When bcc Mo symmetric tilt Σ9 (114)/[1-10] GB with Al solute (replacing molybdenum 1.3 Å from the grain-boundary plane, one solute atom for every 0.84 nm²) is calculated with r²SCAN (remark: this method missed its lab check), the segregation energy from a substitutional site in bulk Mo (negative if bound) is 0.04 eV. We ran r²SCAN+rVV10//rev-vdW-DF2 on the reaction Al(C2H5)2(EtCp)* → Al(C2H5)2* + (EtCp)* on Al/Co-terminated CoAl(110) (remark: this method puts whole depositions too far uphill; the slab's lower magnetic state isn't used) and found that its reaction energy (each species adsorbed separately) is 0.26 eV. When removal of one neutral oxygen atom from gaseous ReO(OH)⁻ to leave Re(OH)⁻ is calculated with ωB97M-V//ωB97X-D3(BJ) (remark: not checked against measurements), the dissociation energy at 0 K is 7.52 eV. When Mn on Ge's site in diamond-cubic Ge (space group Fd-3m) (net spin 4 μB at charge -1 and 5 μB at charge -2) is calculated with r²SCAN + one-dimensional multiphonon theory with HSE06 coupling (remark: the carrier changes its orbital on the way; other routes probably dominate; such values missed their lab check badly, and real capture can be far faster), the direct multiphonon capture cross-section at 300 K (electron capture at charge -1) is 1.2e-18 cm². We ran HSE06 on tetragonal Hf0.5Zr0.5O2 in P42/nmc with La at 3.12% and Y at 3.12% of the cation sites and O vacancies at 1.56% of the O sites for charge neutrality (relaxed lattice parameters and positions (zero stress), one Hf15Zr15LaYO63 SQS, no configurational averaging) (remark: not checked against measurements; the tetragonal cell is distorted, and is tetragonal only on average; the cell is held, and may deform if free) and found that its mean optical permittivity is 4.51. We ran r²SCAN-D4//ωB97X-D3(BJ) on the gas-phase dissociative electron attachment e⁻ + CoCp(CO)(PH3) → CoCp(CO)⁻ + PH3 (remark: not checked against measurements; the double hybrid and the other functionals disagree) and found that its thermochemical threshold energy at 0 K is 0.23 eV. When H2 on clean NiSi(010) (Pnma setting, b the shortest axis) (not dissociated, surface concentration 0.89E14 cm-2) is calculated with r²SCAN+rVV10 (remark: the thin slab distorts; the surface is metastable, as it has a lower form), the deformation energy of the surface is 0.11 eV, the deformation energy of the adsorbate is 0.09 eV, the interaction energy of the deformed adsorbate and surface is -0.53 eV, the nonlocal dispersion term of the adsorption energy is -0.06 eV, the zero-point energy change on adsorption is 0.13 eV and the highest harmonic wavenumber of the adsorbate is 3290 cm-1. We ran r²SCAN-D4//ωB97X-D3(BJ) on gaseous GaFI (name: fluoroiodogallium) (remark: not checked against measurements; probably a little low, as the bonds to iodine come out too short) and found that its vertical electron affinity is 2.33 eV and its anion vertical detachment energy is 3.27 eV.